{"formula": "Ti4VNi2Cu", "sg": "P4/mmm", "xc": "r²SCAN", "magnetization M [μB per atom]": 0.00}
{"formula": "Ca11Fe2O14", "sg": "P-3m1", "xc": "r²SCAN+U", "magnetization M [μB per atom]": 0.00}
{"formula": "Ir2FeAl", "sg": "Fm-3m", "xc": "r²SCAN", "crystal density [g/cc]": 14.34, "cohesive energy per atom [eV per atom]": 6.24, "density of states at the Fermi level [per eV per atom]": 0.50}
{"formula": "BaFe4As4", "sg": "Pmm2", "case": "double counting: fixed, bands: r2scan, kelvin: 600", "xc": "r²SCAN+DMFT at 600 K with a fixed double counting", "magnetic-ion share of the DMFT DOS at the gap edge where that share is smaller (0 if gapless or if a wide band sets the gap) [%]": 0.00}